DFT results

According to HSE06+D3, Bi7PS12 [#6] has a volume of 24.7 Å³/atom.

At the MACE-MPA-0 (machine-learned potential) level, Re4Fe7RhSi4 [#215] shows an energy of formation of -0.01 eV/atom.